When subsurface hydrogen occupying an interstitial position in Ru(10-10) (least strongly bound atom of the H adlayer (14.4 nm⁻², 10 per cell), lowest-energy site at a depth of 2.15 to 4.3 Å, other adatoms remaining on the surface) is calculated with BEEF-vdW on rescaled rev-vdW-DF2 geometries (remark: the same calculation in rev-vdW-DF2 missed its lab check on pure metals), the energy referenced to hydrogen adsorbed on the surface is 0.66 eV.
We ran r2SCAN+rVV10 on rescaled rev-vdW-DF2 geometries on subsurface hydrogen occupying an interstitial position in Si-terminated PtSi(011) (b < a < c setting, least strongly bound H of an adlayer of 10.1 nm⁻² (8/cell), others kept on the surface, lowest-energy site at 2.37 to 4.73 Å depth) (remark: the same calculation in rev-vdW-DF2 missed its lab check on pure metals; reference state: metastable, as a structure with two adatoms bonded lies lower) and found that its energy referenced to hydrogen adsorbed on the surface is 1.37 eV.